| Compound | Case | Functional | Remark | Result |
|---|---|---|---|---|
| hydroxylated anatase TiO2(001) slab with 4.7 terminally bound OH per nm² of surface | Ti atom (in C12H21O2Ti; bonded to 2 O and 5 C, and to O of the surface) of the adsorbed product of the step O-H* + Ti(C5Me5)(OMe)3 → O-Ti(C5Me5)(OMe)2* + MeOH, at a coverage of 0.78/nm² | HSE06 ΔSCF on r2SCAN+rVV10 geometries | its lab check passed, but had no case like this; the real surface's full reconstruction is left out; the product may have lower forms; less sure for a transition metal in a compound | Ti 2p3/2 relative binding energy (substrate line set to zero) -1.88 eV |
| bare C54-TiSi2(001) | surface Ti atom (bonded to 8 Si, and to Cl and Sn of the adsorbate; level with the adsorbate-free surface's top heavy atom; one of 2 alike) beside reacted SnCl4 (split into Cl2Sn (on Si and Ti) and 2 × Cl (on Ti)), coverage 0.64 per nm² | r2SCAN ΔSCF on r2SCAN+rVV10 geometries | its lab check passed, but had no case like this; the thin slab distorts; the surface is metastable, as it has a lower form; other products may be lower | Ti 2p3/2 relative binding energy (substrate line set to zero) 0.80 eV; initial-state component of the Ti 2p3/2 binding energy shift with respect to the substrate line 1.15 eV; core-hole screening contribution to the Ti 2p3/2 BE shift relative to the substrate signal -0.35 eV |
| amorphous SiO2 with 4.1 OH per nm² | Ti atom (in I2Ti; bonded to 2 I, and to 2 O of the surface) of the adsorbed product of the step O-H* + O-TiI3* → (O)2TiI2* + HI (earlier: TiI4 binds at O-H and loses I as HI), coverage 0.69 per nm² | HSE06 ΔSCF on r2SCAN+rVV10 geometries | not checked against measurements; one small patch, and a learned potential made the glass; the surface is metastable, as it has a lower form; the product may have lower forms; less sure for a transition metal in a compound | core-level Ti 2p3/2 binding-energy shift (relative to Ti bonded to 4 I in gaseous titanium tetraiodide) 0.36 eV |
| bare (110)-oriented tungsten surface | Ti atom (in C4H12N2Ti; bonded to 2 N, and to 3 W of the surface) of the adsorbed product of the step Ti(NMe2)3* → Ti(NMe2)2* + NMe2* (earlier: Ti(NMe2)4 dissociates at its bond to NMe2), at a coverage of 0.88/nm² | RPBE ΔSCF on r2SCAN+rVV10 geometries | not checked against measurements; the product may have lower forms; less sure for a transition metal in a compound | core-level Ti 2p3/2 binding-energy shift (relative to Ti bonded to 4 N in gaseous Ti(NMe2)4, after adding the adsorbate-free surface's work function) -1.67 eV |